Simulation summary

Calculations on a sulfur dopant on an arsenic site (SAs) in sperrylite (PtAs₂) (3.12% S substitution) with GGA-PBE yield a lattice constant a of 6.061 Å, a mean distance from the doped site to its 4 nearest neighbours of 2.480 Å and a change in volume per atom of 0.126 %.
With GGA-PBE, we obtain for a germanium dopant on a gallium site (GeGa) in BaLaGaO₄ (#19) (1 of 4 replaced) a substitution energy of 1.75 eV.
With GGA-PBE, we obtain for the (11-20) facet of Al₂PSb (#160) (6.2 Å slab) (remark: doubtful: the gap is so narrow that the bands may be crossed or inverted) a theoretical smallest direct gap of 0.082 eV.
Calculations on AuGa₂ (#225) with PET-OMat-S (machine-learned potential) yield a formation energy of -0.25 eV/atom.
Calculations on Cs₂PbCdCl₆ (#123) with SevenNet-0 (machine-learned potential) yield a formation energy of -1.57 eV/atom.
Calculations on P substituting for C (next to 3 Si and 1 Ta) in TaSiC2 (P3m1) (12.5% P) with GGA-PBEsol (remark: doubtful: the average over energy may be far from the value at the Fermi level itself, and can even change the other way) yield a density of states within about 0.4 eV of the Fermi level of 0.289 states/eV per atom.
Calculations on the (11-20) facet of TiBi₂AlO₆ (#148) (8.3 Å slab) with GGA-PBE (remark: doubtful: it includes the strain energy of another functional's geometry) yield a surface energy of 0.66 J/m2.
Calculations on the (0001) surface of δ-Pd2Al3 (P-3m1) (10.4 Å film) with GGA-PBE yield a density of states within about 0.2 eV of the Fermi level of 0.231 states/eV per atom.